Ba2AuSb [Fm-3m], (110) surface, 11.5 Å film by r2SCAN+D3(BJ) -> surface energy 0.62 J/m2
ZnCdS2 [#33] by PET-OMAD-S+D3(BJ) (machine-learned potential) -> formation energy -0.77 eV/atom